First-principles data

Ti2Pd3Pt3 (R-3m), 2 + 2 superlattice | PET-OMAD-S (machine-learned potential) | volume 14.6 Å³/atom
tetragonal SnGeS4 (I-4), superlattice with a 1 + 1 repeat | MACE-MPA-0 (machine-learned potential) | bulk modulus 18 GPa
monoclinic SrCaAgMg (Pm), superlattice with a 1 + 1 repeat | DFT-PBEsol | formation energy -0.14 eV/atom
tetragonal PdPtAuZn (P4/mmm), superlattice with a 1 + 1 repeat | DFT-r2SCAN | density of states within about 0.4 eV of the Fermi level 0.602 states/eV per atom
trigonal Cs2MoBr6 (P-3m1) | MS-PBEl | largest spin moment on one atom 1.717 μB
NiAs-type aluminum phosphide | OFR2 | formation energy -0.41 eV/atom; vs experiment: AlP (F-43m): formation enthalpy -166.5 kJ/mol, or -0.8628 eV/atom (single crystal, 298 K)
monoclinic KNaNbCl2Br4 (C2/m), superlattice with a 2 + 2 repeat | DFT-r2SCAN | density 3.409 g/cm³ | mean distance to the nearest neighbour 2.615 Å | lattice constant a 12.29 Å | lattice constant b 7.383 Å | lattice constant c 12.25 Å | β of the conventional cell 107.2 °
hexagonal Cu4Sn2BiSb (P-6m2), superlattice with a 2 + 2 repeat | DFT-PBEsol | volume 19.1 Å³/atom
tetragonal Pd2Pt2NiCu3 (P4/mmm), superlattice with a 2 + 2 repeat | DFT-PBEsol | computed band gap 0.00 eV
orthorhombic Zr4In2AlGa (Cmmm), superlattice with a 2 + 2 repeat | DFT-r2SCAN | formation energy -0.45 eV/atom
orthorhombic AgCu2 (Cmcm) | SCAN+rVV10 | density of states within about 0.4 eV of the Fermi level 0.290 states/eV per atom
cubic MgY3C (Pm-3m) | DFT-PBEsol | density of states within about 0.4 eV of the Fermi level 1.019 states/eV per atom